Calculated properties

mBEEF gives InAs [P-6m2, No. 187] an enthalpy of formation of 0.3 eV atom⁻¹. In the lab, InAs (F-43m) shows a formation enthalpy of -58.6 kJ/mol (298 K).

DFT-HSE06 predicts that MgPbMn2Te4 [R3m, No. 160] (remark: not the ground state) has an enthalpy of formation of -0.7 eV atom⁻¹.

MS1 predicts that BeCdPb2As4 [I-4, No. 82] (remark: doubtful: it includes the strain energy of another functional's geometry) has an enthalpy of formation of 0.0 eV atom⁻¹.

r2SCAN+rVV10 gives WSn3S2Se6 [P2/m, No. 10] an enthalpy of formation of -0.4 eV atom⁻¹.